| Formula | Space group | Case | measured | Theory | Remark | Result |
|---|---|---|---|---|---|---|
| CaMgAu₂ | C2/m | - | - | PBEsol | - | density of states within about 0.4 eV of the Fermi level 0.438 states/eV per atom |
| Ag₇Al | Fm-3m | - | - | PBEsol | - | bulk modulus 120 GPa |
| famatinite (Cu₃SbS₄) | - | - | band gap 0.74 eV (famatinite, 298 K) | HSE06 | doubtful | calculated band gap 0.44 eV |
| Cd₃Se₂Te | P3m1 | (0001) biaxial strain, ε = +3% | - | r2SCAN | - | energy relative to the unstrained cell 12.90 meV/atom; mean in-plane stress, positive in tension 2.163 GPa |
| CsRbPtH₂ | R3m | - | - | MACE-MPA-0+D3(BJ) (machine-learned potential) | - | lowest optical phonon at the zone centre (negative if imaginary) 54.13 cm⁻¹ |
| 2Ha-tantalum diselenide | - | - | - | HSE06+D3(BJ) | without LO-TO splitting | highest zone-center phonon 285 cm-1 |
| Mg₂TeS | P-4m2 | - | - | vdW-DF3-opt2 | - | energy of mixing from MgTe and MgS in the F-43m structure 49.59 meV/atom |
| Y2S3 | P-3m1 | - | Y2S3 (monoclinic, P21/m): band gap 2.58 eV | HSE12 | - | calculated smallest direct gap 3.340 eV |
| AlB₂N₃ | Imm2 | -1% [010] uniaxial strain | - | optPBE-vdW | - | energy relative to the unstrained cell 1.379 meV/atom; uniaxial stress, positive in tension -5.797 GPa |
| IrPt2Sn | P4/mmm | - | - | RPA@r2SCAN | - | formation energy -0.30 eV/atom |
| Cd₃Zn₂S₄Se | R3m | -1% [11-20] uniaxial strain | - | r2SCAN | without LO-TO splitting | highest zone-center phonon 334 cm-1 |
| Mn₄Pd₃Ni | P4/mmm | - | - | r2SCAN | - | density of states within about 0.2 eV of the Fermi level 0.280 states/eV per atom; spin polarisation near the Fermi level -11.34 %; largest spin moment on one atom 4.226 μB |
| CsBrF₆ (cesium hexafluorobromate) | R-3m | - | - | HSE06 | - | calculated smallest direct gap 5.351 eV |
| RaAg₂Cl₆ | Immm | - | - | PBEsol | - | lattice constant a 5.268 Å; lattice constant b 5.670 Å; lattice constant c 15.86 Å; density 4.589 g/cm³; mean distance to the nearest neighbour 2.504 Å |
| BaScTe₂F | P4/mmm | - | - | LDA | doubtful: the gap is so narrow that the bands may be crossed or inverted | calculated smallest direct gap 0.100 eV |
| WPd3 | I4/mmm | -1% uniaxial strain along [110] | - | EAM (force field) | - | lowest optical phonon at the zone centre (negative if imaginary) 115.9 cm⁻¹ |